Simulation summary

When Ba5Bi4 [Cmce] (at 2 GPa) is calculated with r2SCAN meta-GGA, the longest Bi bond length in the first coordination shell is 3.551 angstrom and the volumetric strain is -6.189 %. We ran r2SCAN meta-GGA on Bi$_{2}$S$_{4}$Sb [Imma] (-2% uniaxial strain parallel to [100]) and found that its longest Bi bond length in the first coordination shell is 2.891 angstrom. We ran GGA-PBEsol on Eu2BiSb2 [Immm] (+2% uniaxial strain along [010]) and found that its longest Bi bond length in the first coordination shell is 3.279 angstrom and its average strain perpendicular to the loading direction is -0.545 %. When Bi$_{6}$S$_{2}$Te$_{7}$ [C2/m] (under biaxial strain of -3% in the (100) plane) is calculated with r2SCAN+D3(BJ), the longest Bi bond length in the first coordination shell is 3.264 angstrom and the ε$_{zz}$ (z normal to the (100) plane) is 7.141 %. We ran HSE06 hybrid DFT on As$_{3}$BiSe$_{6}$ [P2$_{1}$/m] (under biaxial strain of -1.5% in the (001) plane) and found that its longest Bi bond length in the first coordination shell is 3.773 angstrom.